Ag on Mo's site in free-standing monolayer 2H-MoS2 by HSE => equilibrium charge state at midgap 0.00 e, highest thermodynamically stable charge state 1 e, most negative stable charge state -1 e
Cl on S's site in free-standing monolayer MoSSe (Janus 2H) by HSE => equilibrium charge state at midgap 1 e, highest thermodynamically stable charge state 1 e, most negative stable charge state 0.00 e
an adatom of Ag on free-standing monolayer h-BN by r2SCAN+rVV10 => equilibrium charge state at midgap 0.00 e
Si-for-Ga substitution in a freestanding monolayer of GaSe by rev-vdW-DF2 => equilibrium charge state at midgap 1 e
Au on Pd's site in free-standing monolayer PdS2 (pentagonal) by r2SCAN+rVV10 => equilibrium charge state at midgap 0.00 e
S replacing one Se atom in an isolated Janus WSSe monolayer of 2H type by HSE => equilibrium charge state at midgap 0.00 e, sole stable charge state 0.00 e
substitutional defect Ga_W in an unsupported 2H-WSe₂ sheet one monolayer thick by dielectric-dependent range-separated hybrid r2SCAN => equilibrium charge state at midgap 0.00 e, highest thermodynamically stable charge state 1 e, most negative stable charge state -2 e
platinum adatom defect on an unsupported buckled honeycomb arsenic monolayer by HSE => equilibrium charge state at midgap 0.00 e, highest thermodynamically stable charge state 0.00 e, most negative stable charge state -1 e
interstitial carbon within the layer of free-standing single-layer 2H-MoSe₂ by rev-vdW-DF2 => equilibrium charge state at midgap 0.00 e
an adatom of Sb on free-standing monolayer 1T-PtS2 by r2SCAN+rVV10 => equilibrium charge state at midgap 0.00 e
(O₂)_Te in free-standing monolayer 2H-MoTe₂ by dielectric-dependent range-separated hybrid r2SCAN => equilibrium charge state at midgap 0.00 e, highest thermodynamically stable charge state 1 e, most negative stable charge state -1 e
substitutional defect Cr_W in an unsupported 2H-WS₂ sheet one monolayer thick by r2SCAN+rVV10 => equilibrium charge state at midgap 0.00 e